Calculated properties

| Compound | System | Functional | Remark | Estimated outward translational kinetic energy of emitted NH3 far from the surface, given a recoil of 1.129 eV [eV] |
|---|---|---|---|---|
| clean TiN(100) surface after addition of 11.2 H/nm² | recoil ejection of NH3 from the surface, kick along the outward normal to the group NH3 as a whole, which has 1 N-Ti bond to the surface and whose N lies 0.49 Å below the highest atom, 0.71 nm² cell at 0 K | r2SCAN molecular dynamics | not checked against measurements; may be off, as the trajectory didn't conserve energy well | 0.01 |